formula & space group & system & method & remark & result \\
\hline
Ba2HfFeO6 & Fm-3m & neutral Hf-on-Ba antisite, 30-atom cell & EV93 & doubtful & DOS within ~0.4 eV of E$_{F}$ 0.120 states/eV per atom; DOS spin polarization near E$_{F}$ 17.40 %; net spin magnetization integrated over the cell 3.995 Bohr magnetons; largest local magnetic moment (spin contribution) 3.992 Bohr magnetons \\
tetragonal Zr$_{2}$Co & I4/mcm, tetragonal & Sc dopant on a Zr site, 1 in 16 & r²SCAN+SOC & - & DOS within ~0.4 eV of E$_{F}$ 1.021 states/eV per atom \\
monoclinic ordered Hf$_{1.5}$Zr$_{0.5}$CN & C2/m, monoclinic & - & DFT (PBEsol) & - & DOS within ~0.4 eV of E$_{F}$ 0.231 states/eV per atom \\
trigonal InAl$_{3}$N$_{3}$P & P3m1, trigonal & - & DFT (LDA) & - & DOS within ~0.4 eV of E$_{F}$ 0.070 states/eV per atom \\